First-principles data

formula & space group & functional & result \\
\hline
pentavanadium octasulfide (V$_5$S$_8$) & P312 & r²SCAN+rVV10 & exfoliation energy (E$_{exf}$) 28.1 meV/Å^2; energy of exfoliation 19 meV per atom; monolayer DOS at E$_F$ 0.21 per eV per atom; work function of the layer 6.15 eV; single-layer thickness (outermost atoms, center to center) 20.80 Å \\
Ca$_7$Bi$_3$O$_2$ & Cmmm & r²SCAN+rVV10 & exfoliation energy (E$_{exf}$) 36.2 meV/Å^2; energy of exfoliation 68 meV per atom; monolayer DOS at E$_F$ 0.26 per eV per atom; work function of the layer 2.23 eV; single-layer thickness (outermost atoms, center to center) 10.21 Å \\
tantalum disulphide (TaS$_2$) & Fmm2 & r²SCAN+rVV10 & exfoliation energy (E$_{exf}$) 20.7 meV/Å^2; energy of exfoliation 66 meV per atom; exfoliation energy from a more stable stacking 22.1 meV/Å^2; monolayer DOS at E$_F$ 0.57 per eV per atom; work function of the layer 5.93 eV \\
MnTa$_2$S$_5$ & Cmcm & r²SCAN+rVV10 & exfoliation energy (E$_{exf}$) 17.8 meV/Å^2; energy of exfoliation 58 meV per atom; exfoliation energy from a more stable stacking 18.0 meV/Å^2; work function of the layer 5.48 eV; single-layer thickness (outermost atoms, center to center) 4.49 Å \\